DFT results

| Compound | Symmetry | Method | Result |
|---|---|---|---|
| ErBO₃ | C2/c | r2SCAN | elastic constant (C11) 292 GPa; elastic constant (C12) 104 GPa; elastic constant (C13) 139 GPa; elastic constant (C22) 289 GPa; elastic constant (C23) 142 GPa; elastic constant (C33) 361 GPa |
| C₈H₈Br₂N₂O₃ | Cc | r²SCAN+rVV10 | computed least direct gap 2.70 eV |
| AgSn₂GeSe₄ | P2/m | r2SCAN | reflectance (450 nm) 52 %; reflectance (550 nm) 56 %; reflectance (633 nm) 55 %; reflectance (650 nm) 55 % |
| DyCd₂ | P6/mmm | r2SCAN | interband ε2 (0.5 eV) 19; interband ε2 (0.75 eV) 18; interband ε2 (1 eV) 20; interband ε2 (1.25 eV) 19; interband ε2 (1.5 eV) 21; interband ε2 (2 eV) 11 |